Simulation summary

Formula & Space group & Case & Theory & Result \\
\hline
ordered Ge$_{0.25}$Si$_{0.75}$ & No. 156 & -1.5% uniaxial strain along [0001], other dimensions held & Tersoff (force field) & strain-induced change in total energy 2.706 meV/atom; applied uniaxial stress (σ > 0 for tension) -2.825 GPa \\
2H-silicon carbide & - & -0.75% biaxial strain in the (10-10) plane & DFT (PBEsol) & strain-induced change in total energy 2.070 meV/atom; average of the two in-plane principal stresses (tension taken as positive) -4.248 GPa \\